First-principles data

r²SCAN gives a dilute Pd impurity in Co3Ga2Ge (Cmmm) (remark: it replaces Co) a ΔH_sol at saturation of 0.59 eV and a volume change of 7.6 Å³ per solute atom.
r²SCAN predicts that a (10-10)-oriented CGa6Ta10 surface (P-31m) (top layer 2 Ga, then 2 Ta) has an isotropic part of the surface stress tensor (positive for tension) of 5.2 N/m.
r²SCAN with HSE06 band edges gives N on Si's site in MgSi2B12 (Pnma) (site 4c at 0.08 0.25 0.87) an E(0/+) - E_VBM of 1.39 eV, an E_CBM - E(0/+) of 1.25 eV, an E(-/0) - E_VBM of 1.90 eV and an E_CBM - E(-/0) of 0.74 eV.
r²SCAN predicts that Ga and Ge on each other's sites in BaGaGe (P63/mmc) (charge: 0) (remark: Another defect let the crystal relax to a form that is 3 meV per atom lower, so the crystal may be unstable, though in a metal so small a gain may come from the sampling of k-points) has a formation energy of a close antisite pair of 0.11 eV.
r²SCAN gives the Al–Zr exchange defect in Al2OZr3 (P4132) (charge: 0) a formation energy of a close antisite pair of 2.97 eV.
r²SCAN with HSE06 band edges predicts that Nb on W's site in Ca2MgWO6 (P21/c) has a zero-phonon line for electron capture in charge state 0 of 3.73 eV, a reorganization energy for electron capture by the q = 0 defect of 1.01 eV, a mean phonon energy of the q → q − 1 electron-capture transition with q = 0 of 55 meV, a Huang–Rhys factor (lower bound) for electron capture in the 0 charge state of 18.4, a classical barrier for nonradiative electron capture in the 0 charge state of 1.83 eV and a photoluminescence peak energy for radiative recombination of a conduction-band electron with the defect in charge state 0 of 2.72 eV.
DD-RSH-CAM predicts that H_i in F6PdRb2 (Fm-3m) has an E(0/+) - E_VBM of 4.89 eV, an E_CBM - E(0/+) of 4.29 eV, an E(-/0) - E_VBM of 6.27 eV and an E_CBM - E(-/0) of 2.91 eV.
r²SCAN predicts that a (10-11)-oriented rhombohedral silver bismuth selenide surface (top layer half a plane of Bi, then Se) has an out-of-plane displacement of outer bismuth atoms (positive away from the slab centre) of -0.15 Å.
r²SCAN+rVV10 predicts that the (10-14) surface of RbYbS2 (R-3m) (ending in S over RbYb) has an isotropic part of the surface stress tensor (positive for tension) of 0.6 N/m.
r²SCAN predicts that the (021) surface of Co6Al5Si (Cmmm) (ending in Co over Al and Co) has a workfunction of 4.13 eV.
r²SCAN with HSE06 band edges gives Ca on Ag's site in CaAg2O4 (I41/a) (remark: further charges may be stable) a spectral width of the emission at room temperature (h⁺ capture, initial q = -1) of 0.24 eV.
r²SCAN on a learned potential's paths gives platinum hopping between interstitial positions in PtSiZr (Pnma) (path: the easiest) a diffusion barrier of 1.55 eV.
r²SCAN predicts that the (100) surface of Hf2Ta2C3 (C2/m) (ending in half a plane of C over Hf) has an out-of-plane displacement of outer carbon atoms (positive away from the slab centre) of -0.19 Å.
r²SCAN with HSE06 band edges gives Si_Al in Al7BN8 (Cm) (2a site (0.52, 0, 0.0), most favorable growth conditions for the defect) a defect formation energy at the valence band maximum (q = +1) of -3.19 eV.
r²SCAN gives a self-trapped hole polaron in Be3O4Sr (P-62c) a self-trapping energy of 0.70 eV, an Et − Ev of 1.87 eV, an energy cost of the lattice distortion of 1.17 eV and a hopping barrier of 0.17 eV.
r²SCAN+U gives a neutral O vacancy in Mg2VO4 (I41/amd) (O-rich) a ΔEf of 5.76 eV.
r²SCAN+rVV10 with HSE06 band edges gives F on S's site in Ba5Se4S (Immm) (in the growth that favours it most) a formation energy with the Fermi level at midgap of -0.56 eV.
HSE predicts that Ge_B in B6Ge2O16Sr3 (P-1) (2i position, fractional coordinates 0.27, 0.74, 0.3) has an E(-/+) - E_VBM of 4.10 eV and an E_CBM - E(-/+) of 2.50 eV.
r²SCAN gives a random alloy of Al3.778B0.222C3 (R-3m) an alloy formation energy relative to the end members of 21.5 meV atom⁻¹, a regular solution parameter Ω of 0.717 eV per shared site, a density ρ of 2.95 g/cm3 and a departure of the cell volume from Vegard's law (positive if larger) of 1.4 %.
r²SCAN gives a (110)-oriented B2Ir5Sc2Si surface (P4/mbm) (top layer half a plane of Si, then ScIr2) a γ_surf of 2.18 J m-2.
r²SCAN predicts that a (110)-oriented Au2Hf surface (I4/mmm) (top layer Au2Hf, then Au2Hf) has a γ_surf of 1.20 J m-2.
r²SCAN+rVV10 predicts that a (100)-oriented AsBa2NZn surface (P21/m) (top layer BaN, then Ba) has a γ_surf of 0.58 J m-2.
r²SCAN+U+rVV10 gives the (10-11) surface of Cs3W2Cl9 (P63/mmc) (ending in Cl over Cs) a site-projected magnetic moment of the outermost W atoms of 1.78 μ_B.
r²SCAN+rVV10 with HSE06 band edges predicts that Mg_Al in AlIn2Sb3 (I-4m2) (optimal growth conditions for forming the defect) has a defect formation energy at the valence band maximum (q = 0) of 0.59 eV and a defect formation energy at the valence band maximum (q = -1) of 0.62 eV.